Simulation summary

HBr adsorbed on a bare anatase TiO2(001) slab, coverage 0.78 per nm², reacted: split into Br (on Ti) and H (on O), 1 Br-H bond opened by RPBE-D3//r2SCAN+rVV10 (remark: not checked against measurements; the real surface's reconstruction is left out; the surface is metastable, as it has a lower form; other products may be lower) → adsorption energy of the reacted state relative to the gas-phase molecule (negative if exothermic) -1.96 eV
MeOH adsorbed on GaN(0001), with three Cl for every four top Ga atoms, coverage 0.95 per nm², reacted: its O on 1 Ga, Cl came loose from the slab, and in the surface 6 Ga-Cl bonds opened and 2 Ga-Cl bonds formed by ωB97M-V//r2SCAN+rVV10 (remark: not checked against measurements; the slab has an unscreened polarization field; other products may be lower) → adsorption energy of the reacted state relative to the gas-phase molecule (negative if exothermic) -0.84 eV
O3 adsorbed on Ge(111)-(1×1)-H with monolayer H termination of the top Ge atoms, coverage 0.80 per nm², reacted: split into O (on Ge) and O2 (on Ge), 1 O-O bond opened by rev-vdW-DF2//r2SCAN+rVV10 (remark: not checked against measurements; other products may be lower) → adsorption energy of the reacted state relative to the gas-phase molecule (negative if exothermic) -4.28 eV
Ta(NtBu)(NEt2)3 adsorbed on Si(100)-(2×1), with one F on each dimer atom, coverage 0.42 per nm², reacted: TaC16H39N4F (with F from the surface, on Si) by ωB97M-V//r2SCAN+rVV10 (remark: not checked against measurements; other products may be lower) → adsorption energy of the reacted state relative to the gas-phase molecule (negative if exothermic) -1.67 eV
SiMe3Cl adsorbed on bare amorphous HfO2, coverage 0.84 per nm², reacted: split into SiC3H9 (on O) and Cl (on Hf), 1 Si-Cl bond opened by RPBE-D3//r2SCAN+rVV10 (remark: not checked against measurements; one small patch, and a learned potential made the glass; other products may be lower) → adsorption energy of the reacted state relative to the gas-phase molecule (negative if exothermic) -2.36 eV
O3 adsorbed on GaAs(110), with one OH on each top Ga and one H on each top As, coverage 0.74 per nm², reacted: O3H (with H from the surface, on As) by rev-vdW-DF2//r2SCAN+rVV10 (remark: not checked against measurements; the surface is metastable, as it has a lower form; other products may be lower) → adsorption energy of the reacted state relative to the gas-phase molecule (negative if exothermic) -2.30 eV
H2 on clean β-Si3N4(0001), coverage 0.67 per nm², reacted: split into H (on N) and H (on Si), 1 H-H bond opened by HSE06-D3//r2SCAN+rVV10 (remark: not checked against measurements; the surface is metastable, as it has a lower form) → adsorption energy of the reacted state relative to the gas-phase molecule (negative if exothermic) -2.33 eV